## AuF [I41/amd]
PET-OMAD-S (machine-learned potential) results
atomic volume: 18.4 Å³ per atom